First-principles data

We ran r2SCAN+rVV10 on H2 adsorbed on O-Co(C5H5)*-modified a-HfO2 (6.7 OH per square nanometre), the chemisorbed product of O-H* + CoCp2 → O-Co(C5H5)* + CpH (A = 1.19 nm² per cell) (remark: one patch of a glass that a learned potential made; the precursor's own reaction is doubtful; the reference surface relaxed to a lower form) and found that its shortest hydrogen–hafnium distance, from the molecule to the surface is 3.54 Å and its q_Bader of the adsorbed molecule is -0.01 e.